Calculated properties

Crystal & Space group & Case & Functional & Remark & Result \\
\hline
aqueous [TeO2F3(OH)]²⁻/[TeOF3(OH)]²⁻ couple (2 H⁺ and 2 e⁻ consumed, H2O released) & - & - & ωB97M-V/SMD//B3LYP-D4 with 12 explicit outer waters & the method's mean absolute error on like measurements is 0.19 V & standard reduction potential vs SHE 1.11 V \\
iPrOH adsorbed on hydroxylated wurtzite ZnO(0001), with 5.6 bridging OH per nm² & - & not dissociated, surface concentration 0.92E14 cm-2 & RPBE-D3//r2SCAN+rVV10 & not checked against measurements; the slab has an unscreened polarization field; at best metastable, as a reacted form is lower in r2SCAN+rVV10; a bond of the surface opens & adsorption energy (negative if bound) -1.18 eV \\
otherwise H-terminated InN(0001)-(2×2) with N adatoms & - & reaction C2H5* + H* → C2H6(g) (recombinative desorption) at an adatom and the nearest rest atom (N-C2H5 and In-H), 1.30 nm² surface cell & HSE06-D3(BJ)//r2SCAN+rVV10 & r2SCAN+rVV10 missed its lab check on barriers & activation barrier 4.19 eV; reverse barrier (from the adsorbed products) 2.60 eV \\
1T-hafnium disulphide & P-3m1, no. 164 & boron-on-sulfur substitution (B_S) & hybrid DFT (HSE06) & a charge may not be stable & transition level above valence band (+1/-2) 1.70 eV; transition level below conduction band (+1/-2) 0.16 eV \\
luzonite Ga3AlAs4 & P-43m, no. 215 & oxygen-on-arsenic substitution (O_As), alloy with an ordered atomic arrangement & hybrid DFT (HSE06) & a further charge may be stable; this method missed its lab check & highest stable charge 1 e; lowest stable charge -1 e \\
bare Ge(100), with buckled dimers (p(2×2)) & - & N atom (bonded to 2 C and Si) of intact adsorbed SiH(NMe2)3, coverage 0.78 per nm² & PBEsol ΔSCF on r2SCAN+rVV10 geometries & not checked against measurements & core-level N 1s binding-energy shift (relative to N bonded to 2 C and Si in gaseous SiH(NMe2)3) 0.95 eV \\
single Ni adatom at an A step (with a square microfacet) of Cu(111) & - & - & r2SCAN+rVV10 & this method missed its lab check on metal adatoms & adsorption energy at the step's foot, from the free atom (negative if bound) -3.919 eV \\
OH-terminated m-ZrO2(-111) (4.5 bridging OH nm⁻²) & - & Ta atom (in C10H31N5Ta; bonded to 5 N, and to O of the surface) of reacted Ta(NMe2)5 (turned into C10H31N5Ta (with H from the slab, on O)), surface concentration Γ = 0.75 nm⁻² & r2SCAN on r2SCAN+rVV10 geometries & other products may be lower & Bader charge of Ta (ground state) 2.66 e; Bader charge of Ta (with the core hole, counting its charge) 2.37 e; adsorbate's gain of Bader electrons with the core hole (which overstates the charge transfer) 0.15 \\
hafnon (hafnium orthosilicate) & - & pair made of a phosphorus-on-silicon substitution and a lanthanum-on-hafnium substitution (P_Si–La_Hf), charge -1, spin 1/2, about C1 symmetry, nucleus: O with 1 P at 1.67 Å and 2 Hf at 2.07 to 2.21 Å, 1.67 Å from the atom with the most spin & DD-PBE0 on HSE06 geometries & this charge is never the stable one & isotropic ¹⁷O hyperfine coupling a -137 MHz; axial ¹⁷O hyperfine coupling b (A∥ = a + 2b) -26.9 MHz; quadrupole coupling eQVzz/h of ¹⁷O -4.08 MHz; net spin on the atom (in its Voronoi cell) 0.165 electrons \\
encounter complex of the gas-phase protolysis Hf(N(CH3)2)4 + CH3OH → Hf(N(CH3)2)3(CH3O) + HN(CH3)2 & - & calculated as a singlet & ωB97X-D3(BJ) & - & H-N distance (bond that the reaction forms) 2.57 Å; H-N Mayer bond order (bond that the reaction forms) 0.00 \\
clean Pt(111) surface & - & Cl atom (bonded to 3 Pt of the surface; one of 2 alike) of the adsorbed product of the step SiH2Cl* → SiH2* + Cl* (earlier: SiH2Cl2 dissociates at its bond to Cl), surface concentration Γ = 0.94 nm⁻² & r2SCAN on r2SCAN+rVV10 geometries & the program warned about the relaxation's electronic state; the product may have lower forms & Bader charge of Cl (ground state) -0.32 e; Bader charge of Cl (with the core hole, counting its charge) 0.03 e; adsorbate's gain of Bader electrons with the core hole (which overstates the charge transfer) 0.69; range of the initial-state Cl 2p3/2 shifts over the like atoms (highest less lowest) 0.11 eV \\
a-Ga2O3 & - & O atom (bonded to 3 Ga; 3.39 Å from the defect) at an O vacancy (charge 0; the missing O was bonded to 3 Ga; nearest metals Ga at 1.6 Å, Ga at 1.6 Å, Ga at 2.7 Å, Ga at 3.1 Å and Ga at 3.6 Å) & DFT (r2SCAN) & such values missed their lab check; a learned potential made the glass & quadrupole coupling C_Q of ¹⁷O 6.25 MHz; field-gradient asymmetry η 0.26 \\
EtSH adsorbed on amorphous Si3N4 with 4.3 F and 4.3 NH per nm² & - & not dissociated, surface concentration 0.86E14 cm-2 & ωB97M-V//r2SCAN+rVV10 & not checked against measurements; one small patch, and a learned potential made the glass; the surface is metastable, as it has a lower form & adsorption energy (negative if bound) -0.62 eV \\
additional rhodium atom in the amorphous Y2Si2O7 matrix & - & charge state 0, averaged over the lowest-energy site in each cell & DD-PBE0 on r2SCAN geometries & not checked against measurements; a learned potential made the glass & solution energy (against a free Rh atom) -1.43 eV \\
amorphous InGaZnO_x (In/Ga/Zn molar ratio 5/1/3) & - & O atom (bonded to 2 In and 2 Zn; 3.38 Å from the defect) at an O vacancy (charge 0; the missing O was bonded to 4 In; nearest metals In at 1.8 Å, In at 1.9 Å, In at 1.9 Å, In at 3.6 Å and In at 3.7 Å) & DFT (r2SCAN) & such values missed their lab check; a learned potential made the glass; the sign means little, as η is near 1 & quadrupole coupling C_Q of ¹⁷O -1.33 MHz; field-gradient asymmetry η 0.93 \\
amorphous In-Ga oxide (In:Ga = 2:1) & - & In atom (bonded to 6 O at 2.05 to 2.52 Å), defect-free, quenched sample 8 & r2SCAN with semicore states & such values missed their lab check, which had only other elements; a learned potential made the glass & quadrupole coupling C_Q of ¹¹⁵In 362 MHz \\
O-deficient site (V_O) with added S close to the a-SiO2/a-InGaZnO4 interface & - & at a depth of 3.3 Å in amorphous InGaZnO4 from interface 1 & HISS & one site in one model; includes a wider rearrangement of the stack; not checked against measurements & binding energy (positive if bound) relative to a free S atom (charge +1 before and after) 1.91 eV; binding energy (positive if bound) relative to a free S atom (charge 0 before and after) 3.56 eV; binding energy (positive if bound) relative to a free S atom (Fermi level at the CBM of amorphous InGaZnO4) 3.56 eV \\
Te-doped InGaZnO4 (R3m, 11.1% of Ga sites substituted, 1.4×10²¹ cm⁻³) & - & gallium and zinc occupying different crystal layers, neutral dopant superlattice, r2SCAN cell parameters of the undoped host, site symmetry m (Cs), SOC excluded & LAK on r2SCAN geometries & not checked against measurements; another form is close in energy, and other methods may prefer it & mean energy of the majority-spin Te p level in the conduction band (above the valence band edge) 4.62 eV; bottom of the majority-spin Te p level in the conduction band (above the valence band edge) 4.38 eV; top of the majority-spin Te p level in the conduction band (above the valence band edge) 4.93 eV; filling of the majority-spin Te p level in the conduction band 0.0 %; share on Te of the majority-spin Te p level in the conduction band 36 % \\
gas-phase oxidative addition Rh(MeCp) + SiHCl3 → RhH(SiCl3)(MeCp) & - & - & collision theory for hard spheres 5 Å across & not checked against measurements; no saddle was found, and the real rate may be far lower; needs a change of spin, so may be far slower; may be far slower at low pressure & log10 of an upper bound on the rate constant in cm³ molecule⁻¹ s⁻¹ (100 °C, singlet path, high-pressure limit) -9.6; log10 of an upper bound on the rate constant in cm³ molecule⁻¹ s⁻¹ (200 °C, singlet path, high-pressure limit) -9.5; log10 of an upper bound on the rate constant in cm³ molecule⁻¹ s⁻¹ (300 °C, singlet path, high-pressure limit) -9.5; log10 of an upper bound on the rate constant in cm³ molecule⁻¹ s⁻¹ (400 °C, singlet path, high-pressure limit) -9.5 \\
wurtzite aluminum nitride & - & pair made of hydrogen in an interstitial position and a calcium-on-aluminum substitution (H_i–Ca_Al), most favourable atomic arrangement for each defect charge & DFT (r2SCAN) & not checked against measurements & lowest principal value of the elastic dipole (positive if it expands the crystal) (charge +1, Fermi level at the valence band top) 16.2 eV; middle principal value of the elastic dipole (positive if it expands the crystal) (charge +1, Fermi level at the valence band top) 16.4 eV; highest principal value of the elastic dipole (positive if it expands the crystal) (charge +1, Fermi level at the valence band top) 21.9 eV \\
the reaction TiCpCl3* + SiCl3* → TiCpCl2* + SiCl4* on Si-terminated C49-TiSi2(021) (axes a < c < b) & - & - & harmonic transition-state theory on rev-vdW-DF2 & this method missed its lab check on barriers; an adsorbed state has a lower form, perhaps behind a barrier; a lower path, on which other bonds change too, may exist & log10 of the forward rate constant in s⁻¹ (200 °C, per site at unit coverages) -4.1; log10 of the forward rate constant in s⁻¹ (300 °C, per site at unit coverages) -1.3; log10 of the forward rate constant in s⁻¹ (400 °C, per site at unit coverages) 0.7 \\
Zn and Hf co-doped wurtzite GaN (8.33% and 8.33% of cation sites, respectively) & - & film orientation (0001), +2% biaxial strain, Ga40Zn4Hf4N48 simulation cell, one quasi-random structure & r2SCAN+rVV10 & - & mean Born effective charge of Ga (perpendicular to c) 2.70 e; mean Born effective charge of Ga (along c) 2.81 e; mean Born effective charge of Zn (perpendicular to c) 1.98 e; mean Born effective charge of Zn (along c) 2.11 e; mean Born effective charge of Hf (perpendicular to c) 3.46 e; mean Born effective charge of Hf (along c) 4.32 e \\
amorphous Al2O3 with a surface OH density of 7.2 nm⁻² & - & C atom (bonded to 2 H, O and C; one of 4 alike) of intact adsorbed Hf(OEt)4, surface concentration Γ = 0.45 nm⁻² & PBEsol ΔSCF on r2SCAN+rVV10 geometries & not checked against measurements; one small patch, and a learned potential made the glass; the surface is metastable, as it has a lower form; a bond of the surface opens & core-level C 1s binding-energy shift (relative to C bonded to 2 H, O and C in gaseous Hf(OEt)4) -1.01 eV \\
splitting of the Si–O linkage of Si(NH2)(OH)2-OSiH3 (a molecular model of silicon oxynitride) by H3PO4 acting with the H3O⁺ cation in aqueous media & - & with 3 extra water molecules treated explicitly, 1 mol L⁻¹ preassembled etchant, via an associative pathway & ωB97M-V/C-PCM//B3LYP-D4 & this method missed its lab check; B3LYP-D4 and ωB97M-V disagree, so the saddle may be misplaced & Gibbs energy barrier at 25 °C (largest rise from the reactants or any minimum reached first) 39.9 kJ/mol; log10 of the Eyring rate per bond in s⁻¹ (25 °C, 1 mol/L of preassociated etchant) 5.8 \\
amorphous ternary oxide containing gallium and zinc in a mole ratio of 2 to 1 & - & Ga atom (bonded to 4 O; 2.42 Å from the defect) at an O vacancy holding two H (charge +2; as one H on metal and a hydroxyl; the missing O was bonded to 2 Ga and 2 Zn; nearest metals Ga at 1.9 Å, Zn at 1.9 Å, Ga at 2.4 Å, Zn at 2.5 Å and Zn at 3.3 Å) & DFT (r2SCAN) & such values missed their lab check; a learned potential made the glass & quadrupole coupling C_Q of ⁷¹Ga 22.2 MHz; field-gradient asymmetry η 0.69 \\
reaction ScCp2Cl* → ScCp2* + Cl* on Al/Sc-terminated Al3Sc(111) precovered with 6.9 CH3 per nm² & - & surface cell area 2.03 nm² & harmonic transition-state theory on r2SCAN+rVV10//rev-vdW-DF2 & the same calculation in rev-vdW-DF2 missed its lab check on clean surfaces' barriers; may be too fast, as any rise to the separated fragments isn't counted & log10 of the forward rate constant in s⁻¹ (200 °C) 0.1; log10 of the forward rate constant in s⁻¹ (300 °C) 2.2; log10 of the forward rate constant in s⁻¹ (400 °C) 3.7; log10 of the reaction probability per collision from the gas (300 °C, if the layer doesn't block it) -8.8 \\
Os2Al3-type Ru2Al3(110) / 4 atomic planes of hcp Ru(0001) / Os2Al3-type Ru2Al3(110) junction & - & bottom layer first, near-coincidence cell with 3, 15 and 3 surface unit cells, strain no more than 2.3%, twist angles between neighbouring crystals' close-packed directions θ1 = 25°, θ2 = 25° & RPBE & the same calculation in r2SCAN missed its lab check; an idealized interface & work of adhesion (between the lower Ru2Al3 and the Ru) 3.36 J/m² \\
amorphous ternary oxide containing gallium and zinc in a mole ratio of 1 to 2 & - & hydroxyl's H at interstitial H (charge +1) & HSE06 on r2SCAN geometries & such values missed their lab check, which had only other elements; a learned potential made the glass; most sites include a lasting rearrangement of the glass & size of the quadrupole coupling C_Q of ²H (mean over the 3 sites where its O is bonded to 2 Zn) 0.260 MHz; size of the quadrupole coupling C_Q of ²H (mean over the 9 sites where its O is bonded to 3 Zn) 0.260 MHz \\
W(110)-(2×1) with 0.5 ML of O in threefold hollow sites & - & surface O atom (bonded to 2 W, and to Mo of the adsorbate; 0.4 Å above the adsorbate-free surface's top heavy atom) beside reacted MoF6 (split into F5Mo (on O and W) and F (on W)), surface concentration Γ = 0.88 nm⁻² & r2SCAN ΔSCF on r2SCAN+rVV10 geometries & its lab check passed, but had no case like this; other products may be lower & core-level O 1s binding energy (from the Fermi level, calibrated to one measured line) 530.92 eV \\
reaction Cu(CF3C(O)CC(CF3)O)(vtms)* → Cu(vtms)* + CF3C(O)CC(CF3)O* on Al/Cu-terminated θ-CuAl2(101) & - & vtms: vinyltrimethylsilane, SiC5H12 & harmonic transition-state theory on RPBE//rev-vdW-DF2 & the saddle has no imaginary mode on a rigid slab & log10 of the backward rate constant in s⁻¹ (300 °C, per site at unit coverages) 10.3 \\
O_i defect in amorphous In-Ga-Zn oxide, cation ratio In:Ga:Zn = 2:1:3 & - & at a site where it rests at charge 0 as a peroxide ion, with O bonded to Zn at 1.98 Å, Zn at 2.06 Å, Zn at 2.07 Å, and O bonded to Zn at 1.92 Å, In at 2.20 Å & DFT (r2SCAN) & a learned potential made the glass; not checked against measurements, and a related check on crystals missed; a single hole may be bound too weakly; one site in one model & effective correlation energy U -0.27 eV \\
(2×2)-O_hcp/Ru(0001) at θ_O = 0.25 & - & C atom (bonded to 3 H and Si; C-Si 1.86 Å; one of 4 alike) of intact adsorbed SiMe3(NHSiMe3), surface concentration Γ = 0.99 nm⁻² & r2SCAN ΔSCF on r2SCAN+rVV10 geometries & not checked against measurements; the hole is probably overscreened in this small cell & core-level C 1s binding-energy shift (relative to C bonded to 3 H and Si in gaseous SiMe3(NHSiMe3), after adding the adsorbate-free surface's work function) -0.29 eV \\